[transition-state theory on r2SCAN+rVV10] AlN(10-10), with one NH2 on each top Al and one H on each top N, reaction N-H* + N-Ga(NH2)2* → (N)2Ga(NH2)* + NH3 (condensation; following N-H* + GaMe3 → N-GaMe2* + CH4 and then N-GaMe2* + NH3 → N-GaMe(NH2)* + CH4 and then N-GaMe(NH2)* + NH3 → N-Ga(NH2)2* + CH4; the grafted Ga is bonded to one N and one NH2 of the surface), 0.93 nm² cell (remark: not checked against measurements; the products lie above the transition state): log10 of the rate constant of crossing the barrier in s⁻¹ (100 °C) = 2.6, log10 of the rate constant of crossing the barrier in s⁻¹ (200 °C) = 4.7, log10 of the rate constant of crossing the barrier in s⁻¹ (300 °C) = 6.1, log10 of the rate constant of crossing the barrier in s⁻¹ (400 °C) = 7.0